DFT results

formula; symmetry; case; method; remark; result
hexagonal BaYZn₂Ge₂; P6₃/mmc; neutral H at an interstitial site (Hᵢ), vs. pure elements, 36 atoms/cell; SevenNet-l3i5 (machine-learned potential); -; E_f -0.4 eV
monoclinic Ca₂MgWO₆; P2₁/c; (010) surface plane, 5.6-Å-thick slab; GAM; -; CBM depth below vacuum 2.0 eV
monoclinic BaSrRhO₃; C2/m; -; DFT (r2SCAN); -; ΔHf -2.2 eV atom⁻¹
TlMnAsI6; P312; -; GAM; -; max. atomic spin moment ms 4.468 μB
AlB2-type ZrB2; P6/mmm; Sb substituting for Zr, 12.5% Sb; hybrid DFT (HSE06); -; average DOS within approximately ±0.4 eV of the Fermi level 0.137 states/eV per atom
ZrGe2; P21/m; -; r²SCAN+SOC; -; average DOS within approximately ±0.4 eV of the Fermi level 0.279 states/eV per atom
cubic LiLuNiGe; F4̄3m; (110) surface plane, 6.5-Å-thick slab; DFT (r2SCAN); -; "mean NN distance 2.515 Å; film thickness (nucleus to nucleus) 7.131 Å; shortest nearest-neighbor distance 2.374 Å"
La3Cu2Zn7; C2/m; Au substituting for Cu, 1 in 6; MACE-MPA-0 (machine-learned potential); -; substitution energy E_sub -0.7 eV
cubic Mo₃W; Fm3̄m; -; SG4; -; calculated VBM–CBM gap 0.0 eV
orthorhombic MgB₄; Pnma; substitutional Sc impurity at the Mg site (Sc_Mg), 1/8 substitution; optB88-vdW; -; calculated E_gap (HOMO-LUMO) 0.000 eV
cubic SrCaGa₄; F4̄3m; neutral Sr vacancy (V_Sr), calculated in a cell of 48 atoms; optB88-vdW; doubtful; average DOS within approximately ±0.4 eV of the Fermi level 0.555 states/eV per atom
monoclinic Sc₂BiTe; C2/m; -; hybrid DFT (HSE06); -; average DOS within approximately ±0.4 eV of the Fermi level 0.465 states/eV per atom